CoMn2O4 [P2/m]
functional: r2SCAN+rVV10
density: 5.17 g/cm³
energy above competing phases: 108 meV/atom
cohesive energy: 5.11 eV/atom

rhombohedral LaAuS2 [R-3m]
functional: r²SCAN
density: 5.33 g/cm³
energy above competing phases: 91 meV/atom
cohesive energy: 4.84 eV/atom

rhombohedral manganese(III) fluoride [R-3m]
functional: r2SCAN+U
density: 2.72 g/cm³
energy above competing phases: 168 meV/atom
lab value: MnF3 (triclinic, distorted rhombohedral, P-1): density = 3.66 g/cm³ (powder, X-ray diffraction)

orthorhombic Cs2WSe4 [Pnma]
functional: r2SCAN+rVV10
density: 5.03 g/cm³
energy above competing phases: -96 meV/atom
cohesive energy: 4.01 eV/atom

GdRu3Si2 [P6/mmm]
functional: r²SCAN
density: 8.88 g/cm³
energy above competing phases: 104 meV/atom
cohesive energy: 6.06 eV/atom
states at Fermi level: 0.58 per eV per atom

trigonal Eu4O3Cl2 [P-3m1]
functional: PBE
density: 6.09 g/cm³
energy above competing phases: 14 meV/atom
cohesive energy: 4.89 eV/atom
states at Fermi level: 1.32 per eV per atom

rhombohedral La2Ni8Zn9 [R-3m]
functional: r²SCAN
density: 8.12 g/cm³
cohesive energy: 3.30 eV/atom
states at Fermi level: 0.60 per eV per atom

W4B2P3 [Pmm2]
functional: PBE
density: 12.31 g/cm³
energy above competing phases: 213 meV/atom
cohesive energy: 6.47 eV/atom
states at Fermi level: 0.43 per eV per atom

rock-salt manganese(II) oxide [Fm-3m]
functional: r2SCAN+U+rVV10
density: 5.43 g/cm³
energy above competing phases: -107 meV/atom
lab value: density = 5440 kg/m³, or 5.44 g/cm³ (293 K)

rhombohedral Y3Pd2 [R-3]
functional: r²SCAN
density: 6.49 g/cm³
energy above competing phases: 13 meV/atom
cohesive energy: 4.84 eV/atom
states at Fermi level: 1.03 per eV per atom

ZrBr [C2/m]
functional: PBE
density: 5.59 g/cm³
energy above competing phases: 200 meV/atom
cohesive energy: 4.60 eV/atom
states at Fermi level: 0.54 per eV per atom

hexagonal LaHSe [P6_3/mmc]
functional: r²SCAN
density: 6.12 g/cm³
energy above competing phases: -101 meV/atom

gamma-iron oxyhydroxide [Cmc2_1]
functional: r2SCAN+rVV10
density: 4.05 g/cm³
energy above competing phases: 38 meV/atom
cohesive energy: 4.69 eV/atom
lab value: density = 3.961 g/cm³ (lepidocrocite, X-ray)

tetragonal CsIr2GeSb [I4mm]
functional: r²SCAN
density: 8.86 g/cm³
energy above competing phases: -17 meV/atom
cohesive energy: 4.67 eV/atom
states at Fermi level: 0.21 per eV per atom

antiperovskite Sc3InC [Pm-3m]
functional: PBE
density: 4.60 g/cm³
energy above competing phases: -202 meV/atom
cohesive energy: 5.19 eV/atom
states at Fermi level: 0.09 per eV per atom

Ba8Co8O23 [Amm2]
functional: r²SCAN
density: 6.08 g/cm³
energy above competing phases: 28 meV/atom
cohesive energy: 5.10 eV/atom
states at Fermi level: 0.19 per eV per atom